DFT results

1. monoclinic Ga2 Hg1 Li1 Na1 S6 Zn1(130) surface in C2, #5: r2SCAN meta-GGA surface energy 0.38 J/m²
2. InGaN2 in R3m, (02-21) surface: r2SCAN meta-GGA (remark: may be polar) surface energy 1.76 J/m²
3. cubic magnesium palladium selenide MgPdSe(210) surface in F-43m, #216: r2SCAN meta-GGA surface energy 0.43 J/m²
4. Sr3LaSc8O16 in Pm, (100) surface: r2SCAN meta-GGA surface energy 1.20 J/m²
5. GaGeTe in P63mc, (0001) surface: r2SCAN+D4 surface energy 0.11 J/m²
6. HfTa2N4 in Cmcm, (023) surface: r2SCAN meta-GGA surface energy 1.42 J/m²
7. tetragonal intermetallic Zr2OsPd2Tl2(001) surface in I4/mmm, #139: r2SCAN meta-GGA surface energy 0.40 J/m²
8. hexagonal B1 Ba3 O3 Sb1(10-12) surface in P63/mmc, #194: r2SCAN meta-GGA surface energy 0.68 J/m²
9. cubic intermetallic TaRe24Al4(100) surface in I-43m, #217: r2SCAN meta-GGA surface energy 2.74 J/m²
10. triclinic Ge1 Hg10 S8 Se4 Tc1(101) surface in P1, #1: r2SCAN+rVV10 (remark: perhaps lowered by a distortion) surface energy 0.30 J/m²
11. trigonal Al2 Ca1 N4 Si1(0001) surface in P3121, #152: r2SCAN meta-GGA surface energy 2.07 J/m²
12. orthorhombic lanthanum indium oxide La3InO6(110) surface in Cmc21, #36: r2SCAN meta-GGA surface energy 0.80 J/m²